TaVSb4 (space group Cm) by DFT (r2SCAN) → elastic constant (C44) 99.9 GPa, elastic constant (C55) 71.9 GPa, elastic constant (C66) 65.8 GPa, elastic constant (C15) 6.8 GPa, elastic constant (C25) 13.5 GPa, elastic constant (C35) -11.7 GPa
RaTe2 (space group I4/mcm) by r2SCAN+rVV10 → mean Bader charge (Ra) 1.44 e, mean Bader charge (Te) -0.72 e
Ti3Ir2Ge3 (space group P-62m), 193Ir Mössbauer resonance by DFT (r2SCAN) → isomer shift against Ir metal (Ir) 0.53 mm/s
SeS (space group P1) by hybrid DFT (HSE06) → calculated least direct gap 2.47 eV, calculated band gap with spin-orbit coupling 2.19 eV
CuClF4 (space group P2/c) by r2SCAN+rVV10 → hole mass (at 15° from [10−1]) 9.7 m_e, hole mass (at 2° from [101]) 37 m_e, hole mass (along b) 46 m_e
Sr3SnTe4 (space group P4/mmm) by hybrid DFT (HSE06) → calculated band gap 1.18 eV
Cr3Pt5 (space group Cmmm) by DFT (r2SCAN) → sizes of spin moments (with spin-orbit coupling, Cr) 3.07 μB, net spin moment (with spin-orbit coupling) 3.14 μB per formula unit
ScNiCuSi2 (space group I-4m2) by DFT (r2SCAN) → mean Bader charge (Sc) 1.61 e, mean Bader charge (Ni) -0.54 e, mean Bader charge (Cu) -0.35 e, mean Bader charge (Si) -0.36 e
BaSnSiSe4 (space group P2_1/m), 119Sn Mössbauer resonance by r2SCAN+rVV10 → isomer shift against CaSnO3 or SnO2 (Sn) 3.85 mm/s, quadrupole splitting (Sn) -0.89 mm/s, field gradient Vzz (Sn) 9.97 ×10²¹ V/m², field gradient's asymmetry (Sn) 0.70
Sn4TeSe3 (space group Pm) by r2SCAN+rVV10 → electrons per atom (filled shells, Sn 5s) 1.8, band centre from the valence band top (filled shells, Sn 5s) -6.11 eV, electrons per atom (filled shells, Sn 5p) 1.9, electrons per atom (filled shells, Te 5s) 1.8, band centre from the valence band top (filled shells, Te 5s) -11.25 eV, electrons per atom (filled shells, Te 5p) 4.3
RbHTeOF4 (space group C2/c) by DFT (r2SCAN) → gap slope with pressure -10.3 meV/GPa, calculated gap slope with log volume 0.19 eV, calculated least direct gap slope with log volume 0.57 eV, hydrostatic bulk modulus 18.6 GPa
Ba2Ir2Sn (space group C2/c) by DFT (r2SCAN) → interband ε2 (0.5 eV) 30, interband ε2 (0.75 eV) 20, interband ε2 (1 eV) 18, interband ε2 (1.25 eV) 20, interband ε2 (1.5 eV) 17, interband ε2 (2 eV) 19